DFT results

IrNiCu2 (P4mm) was studied in WC, where its DOS within ~0.2 eV of E_F equals 1.058 states/eV per atom and its mean Fermi velocity ⟨v_F⟩ equals 2.757 10⁵ m/s.
Within r2SCAN meta-GGA, ZrTiZn (P4/nmm) (lattice fixed to that of ZrTiCu) is found to have a ρλ along the c-axis of 20.05 10⁻¹⁶ Ω m².
Within DFT (PBEsol), W4Cu (I4/m) is found to have a formation energy per atom of 0.31 eV per atom.
CsCuCdSe2 (Cmme) was studied in AK13, where its theoretical electronic band gap equals 3.09 eV.